Formula, Case, Functional, Remark, Ti 2p3/2 core-level binding energy relative to E_F (calibrated against one experimental peak) [eV]
bare C54-TiSi2(001), "surface Ti atom (bonded to 8 Si, and to I of the adsorbate; level with the adsorbate-free surface's top heavy atom; one of 2 alike) beside intact adsorbed TiI4, coverage 0.64 per nm²", RPBE ΔSCF on r2SCAN+rVV10 geometries, "its lab check passed, but had no case like this; the thin slab distorts; the surface is metastable, as it has a lower form; partly dissociated, with a bond stretched by over 18%; its calibration, in a metal, may not carry over", 453.97